{"formula": "PbGeP₂", "sg": "I-42d, No. 122", "xc": "HISS", "remark": "without LO-TO splitting", "highest optical phonon frequency at Γ [cm-1]": 405}
{"formula": "Sc₂TeSe₃", "sg": "P1, No. 1", "xc": "SOGGA", "remark": "without LO-TO splitting", "highest optical phonon frequency at Γ [cm-1]": 284}